DFT results

K7NaO4 [Imm2] | DFT-PBEsol | V/N: 23.7 Å³/atom
CuCoAl [No. 189] | MACE-MPA-0 (machine-learned potential) | V/N: 12.1 Å³/atom
Fe5Ni7 [C2/m] | DFT-PBEsol | V/N: 10.7 Å³/atom
Ta2Nb9 [C2/m] | DFT-PBEsol | V/N: 17.5 Å³/atom